Computed values

| Formula | Symmetry | Case | Theory | Remark | Result |
|---|---|---|---|---|---|
| the gas-phase reaction Hf(CH3O)(MeCp)2(CH3) + cyclo[NHSiH2NHSiH2] → Hf(NHSiH2NHSiH2CH3)(CH3O)(MeCp)2 | - | second reactant: a molecular model of a silazane ring of two Si; surface modeled: silicon nitride | ωB97X-D3(BJ) | a structure keeps a stray imaginary mode | ΔS_rxn at 298 K and 1 bar -178.7 J/(mol K); zero-point energy difference (products minus reactants) 8.7 kJ/mol |
| N_O in amorphous In-Ga-Zn-O (In:Ga:Zn = 4:1:1) | - | O site coordinated by one Ga (2.00 Å), one Zn (2.07 Å) and two In (2.27, 2.30 Å) in the pristine host | r2SCAN | a learned potential made the glass; not checked against measurements, and a related check on crystals missed; a single hole may be bound too weakly; one site in one model; includes a lasting rearrangement of the glass | charge-state transition level (+1/0) under the CBM -0.09 eV; charge-state transition level (0/−1) under the CBM 0.22 eV; charge-state transition level (+1/0) referenced to the VBM 1.42 eV; charge-state transition level (0/−1) referenced to the VBM 1.12 eV |
| cluster of 6 Ti atoms on α-cristobalite SiO2(101) with 4.9 surface F per nm² | - | most stable isomer lying flat on the surface | r2SCAN+rVV10 | may include a change of the surface itself; an atom lies within the surface; the flat form isn't level | shortest Ti-Ti bond length in the cluster 2.42 Å; shortest bond length to surface O 2.02 Å; cluster charge by Bader (QTAIM) partitioning 3.14 e; sum of the Hirshfeld spin moments of the cluster atoms 5.7 Bohr magnetons; energy to detach the cluster from the support with its shape held frozen (positive if bound) 5.29 eV |
| gaseous ZnCl(OMe)⁻ | - | doublet, anion of: chloro(methoxo)zinc | ωB97X-D3(BJ) | - | zero-point energy EZP 1.120 eV; lowest harmonic vibrational wavenumber 58 cm⁻¹; highest harmonic frequency ω_max 2995 cm⁻¹ |
| low-density amorphous structure of InGaZnO4 at 5.24 grams per cubic centimetre | - | O atom (bonded to 1 In, 1 Ga and 2 Zn at 1.98 to 2.27 Å), pristine, quenched model 1 | r2SCAN | such values missed their lab check; a learned potential made the glass | nuclear quadrupole coupling constant C_Q of ¹⁷O -4.29 MHz; asymmetry parameter of the nuclear quadrupole interaction 0.43 |
| the reaction cyclo[C(CHCH3)CHCH(O)CHCHCH]* → cyclo[C(CHCH2)CHCH(O)CHCHCH]* + H* on Mo(111) | - | - | optB88-vdW//rev-vdW-DF2 | not checked against measurements | ΔE of reaction with adsorbates at infinite separation -0.29 eV |
| gaseous Ge2H4 | - | name: digermene | ωB97M-V//ωB97X-D3(BJ) | not checked against measurements | IP_ad 7.74 eV; VEA 0.62 eV; adiabatic electron affinity Eea 1.60 eV; VDE (anion) 1.93 eV |
| monoclinic HfO2 | P21/c | Ba-for-Hf substitution adjacent to a N-for-O substitution, charge +2, at a 3-fold site of O, C1 symmetry, local vibrational mode: the 2nd highest of 2, an asymmetric O-N-O stretch | PBEsol at r2SCAN's lattice | its lab check passed, but had no case like this | harmonic wavenumber ν̃ 876 cm⁻¹ |
| gas-phase dissociation YMeCl2 → YCl2 + CH3 | - | - | ωB97M-V//ωB97X-D3(BJ) | not checked against measurements | bond cleavage energy at 0 K 2.97 eV |
| 5-atom molybdenum nucleus on the clean distorted cubic TaN(100) surface | - | minimum-energy piled-up or vertical arrangement | PBEsol | a soft, vacancy-free slab, unlike the real crystal | shortest Mo-Mo bond length in the cluster 2.44 Å; shortest bond length to surface N 2.04 Å; cluster charge by Bader (QTAIM) partitioning 0.50 e; sum of the Hirshfeld spin moments of the cluster atoms 0.0 Bohr magnetons; energy to detach the cluster from the support with its shape held frozen (positive if bound) 12.61 eV |
| amorphous In-Ga-Zn oxide (In:Ga:Zn = 5:1:6) | - | O atom (of those within 4 Å) whose 1s level changes most at an O vacancy (charge 0) | LAK with a full core hole on r2SCAN geometries | such values missed their lab check; a learned potential made the glass; some sites may ionize in a larger cell; some sites include a lasting rearrangement of the glass | O K-edge absorption centroid shift relative to the same atom without the defect, averaged over 15 sites 0.01 eV; O K-edge XANES centroid shift vs. the same atom without the defect (min of 15 sites) -0.41 eV; maximum signed shift among 15 sites of the O K-edge NEXAFS centroid from that of the same atom in the defect-free cell 0.27 eV; 1σ scatter of the O K-edge XAS center-of-gravity shift over 15 sites 0.17 eV |
| aqueous conversion of SiF(NH2)3 and H3PO4 into NH3 and SiF(NH2)2(OP(O)(OH)2) | - | un-ionized molecules at 1 M in pure water, without explicit solvation | ωB97M-V/SMD//B3LYP-D4 | checked against only a few measurements | Gibbs free energy of reaction at 25 °C -47.9 kJ/mol; ΔrE (electronic) -68.3 kJ/mol |
| wurtzite Al0.67Sc0.33N(0001) capacitor with short-circuited Pt(001) electrodes | - | 8 cation planes thick, ordered alloy with zigzag chains of the rarer cation, fcc Pt strained to fit the film, abrupt single-domain model, at the interface that the polarization points away from | r2SCAN+rVV10 | not checked against measurements; the electrode is strained by up to 5.8% | N(film)–Pt(electrode) contacts per unit interface area 10.9 per nm²; minimum d(N–Pt) across the interface (film N, electrode Pt) 2.05 Å; mean contact distance d(N_film–Pt_electrode) 2.11 Å; Sc(film)–Pt(electrode) contacts per unit interface area 12.1 per nm²; minimum d(Sc–Pt) across the interface (film Sc, electrode Pt) 2.73 Å; mean contact distance d(Sc_film–Pt_electrode) 3.11 Å |
| loss of one H atom from adsorbed (CH3)3CNH2 to the Ru(0001) surface, leaving CH3C(CH2)(CH3)NH2* and H* | - | - | optB88-vdW//rev-vdW-DF2 | the same calculation in rev-vdW-DF2 missed its lab check | activation energy from the adsorbed reactant 0.69 eV; transition-state energy referenced to the vapour-phase reactant -0.79 eV |
| amorphous In-Zn-O with In:Zn = 2:1 | - | O atom (bonded to 3 In; 3.35 Å from the defect) at an O vacancy (charge +2; the missing O was bonded to 3 In and 1 Zn; nearest metals In at 2.1 Å, In at 2.2 Å, Zn at 2.3 Å, In at 2.7 Å and Zn at 3.2 Å) | HSE06 on r2SCAN geometries | such values missed their lab check; a learned potential made the glass; includes a lasting rearrangement of the glass | nuclear quadrupole coupling constant C_Q of ¹⁷O 5.40 MHz |
| LiPt7 | Fm-3m | after r2SCAN structural relaxation | HSE06 | - | ρ₀λ figure of merit in the constant-mean-free-path approximation 6.06 ×10⁻¹⁶ Ω m² |
| CH3CH2CHC_ads → CH3CHCHC_ads + H_ads step on the Ru/Si-terminated surface of CsCl-type RuSi(110) | - | - | optB88-vdW//rev-vdW-DF2 | not checked against measurements | ΔE of reaction with adsorbates at infinite separation 0.37 eV |
| an isolated pair of neutral N and Sc atoms | - | lowest electronic state found, spin-unrestricted | scalar-relativistic ωB97M-V | unlike r2SCAN's | net number of unpaired spins at a separation of 0.4 Å 2; net number of unpaired spins at a separation of 0.45 Å 2 |
| C | Fd-3m | N on C's site next to Si on C's site, in its lowest form at each charge | DD-r2SCAN | - | lowest principal elastic dipole moment at charge -1 and EF = Ev (positive sign: defect expands the lattice) 7.5 eV; intermediate principal value of the elastic dipole tensor (positive = expansive) for charge state -1, Fermi level at the VBM 25.5 eV; largest elastic dipole eigenvalue at charge -1, Fermi energy at the valence-band maximum (positive if the lattice expands) 59.2 eV |
| disordered RuO2 layer on Ru(0001), with 3.8 OH per nm² (a model of ruthenium's native oxide) | - | reaction MoCl5 → MoCl4* + Cl* at a full inhibitor layer of (dimethylamino)trimethylsilane (bound by SiMe3(NMe2) + H* → SiC3H9* + C2H7N; 2.5 per nm²), 1.57 nm² cell | optB88-vdW//r2SCAN+rVV10 | not checked against measurements; its electronic state is in doubt; one patch of a glass that a learned potential made; the top may be a constrained point on the way into the layer | TS energy relative to separated reactants 0.27 eV; activation energy from the adsorbed state 1.09 eV; ΔETS = ETS(with inhibitor) − ETS(without inhibitor), best site on each surface 2.26 eV |
| amorphous In-Ga-Zn-O (In:Ga:Zn = 3:1:2) | - | - | r2SCAN | a learned potential made the glass; sensitive to soft modes | ionic part of the static dielectric constant 10.0 |
| electron-induced dipolar dissociation of gaseous RuOBr3 into O⁻ and RuBr3⁺ | - | - | B2GP-PLYP-D3(BJ)//ωB97X-D3(BJ) | not checked against measurements; a ground state's spin is unsure | thermochemical reaction threshold ΔE(0 K) 12.20 eV |
| Cu | Fm-3m | Mn_Cu + N_i defect complex, 108-site supercell, pair separation 3.09 Å, 3 common host neighbors, N coordinated by 6 Cu | r2SCAN | - | local magnetic moment on Mn 3.97 Bohr magnetons; local magnetic moment on N 0.02 Bohr magnetons |
| WOF on the (110) surface of tungsten | - | - | rev-vdW-DF2 | this method missed its lab check | adsorption energy (negative values indicate binding) -6.38 eV; formation energy ΔEf with respect to solid tungsten and gaseous HF, H2O and H2 -2.27 eV |
| gas-phase reaction Pt(PF3)4 → Pt(PF3)3 + PF3 | - | - | CCSD(T)//PBE0-D3(BJ) | not checked against measurements | ΔrH(298 K) 111.8 kJ/mol |
| hydrogenated amorphous silicon, with 10% H (modelled as H12Si108) | - | reaction Si-H + H2 → Si-H + H2 of one molecule with one Si-H bond, at one 1.5 Å bond picked as typical, with the attacked Si bonded to H at 1.50, Si at 2.33, Si at 2.35 and Si at 2.48 Å, and the leaving H to 1 Si, with the molecule beside it, before it reacts | r2SCAN+rVV10 | a learned potential made the glass | distance between the attacked Si and the leaving H 1.50 Å; distance between the attacked Si and the attacking H of the molecule 3.02 Å; H–H separation between the attacking and transferring atoms of the molecule 0.75 Å; distance of the transferred hydrogen atom from the leaving hydrogen atom 2.12 Å |
| IrCl3* + SiCl3* → IrCl2* + SiCl4* on the Si-terminated IrSi(011) surface (b < a < c) | - | - | harmonic transition-state theory on RPBE//rev-vdW-DF2 | the barrier may be far too high, as the path may not begin at the reactant's lowest pose; the path may not begin at the reactant's pose; further bonds break past the saddle | log10 of the backward rate constant in site⁻¹ s⁻¹ at 300 °C and unit coverages -1.1 |
| surface reaction SiH4_ads + Cl_ads → SiH3_ads + HCl_ads on Si-terminated NiSi2(111) | - | - | rev-vdW-DF2 | not checked against measurements | ΔE of reaction with adsorbates at infinite separation 0.66 eV |
| C2H4 on O-capped TiN(111), one full O layer on the next layer's N sites | - | associative (non-dissociative) adsorption at 1.08 nm⁻² | vdW-DF2 | not checked against measurements; an idealized termination | E_ads (negative for stable adsorption) -0.21 eV |
| Si-rich hydrogenated amorphous silicon nitride (a-SiN:H, 13 at.% H, Si52N56H16 supercell) | - | reaction Si-Si + HF → Si-F + H-Si of one molecule with one Si-Si bond, at one representative 2.34 Å bond, attacked Si coordinated to 3 N and 1 Si, leaving Si coordinated to 3 N and 1 Si at 94°, 101° and 129° to that bond | rev-vdW-DF2 on r2SCAN+rVV10 geometries | the same calculation in r2SCAN+rVV10 missed its lab check on reaction energies; the glass is a bond-switching model; other bonds change too | energy of the product minus that of the free molecule plus the empty glass -0.18 eV |
| amorphous In-Ga-O with In:Ga = 1:5 | - | Ga atom (neighbours O at 1.83, 1.83, 1.90 and 1.93 Å; nearest metal Ga at 2.82 Å; 3.17 Å from the defect) at interstitial H (charge +1; as a hydroxyl; nearest metals Ga at 2.5 Å, Ga at 2.5 Å, Ga at 2.7 Å, Ga at 2.8 Å and Ga at 3.1 Å) | r2SCAN | such values missed their lab check; a learned potential made the glass | ⁷¹Ga quadrupolar coupling constant C_Q 22.7 MHz; asymmetry parameter of the nuclear quadrupole interaction 0.35 |
| dissociation of CHFI2 into CHFI and I in the gas phase | - | - | PBE0-D3(BJ)//ωB97X-D3(BJ) | not checked against measurements | bond cleavage energy at 0 K 2.04 eV |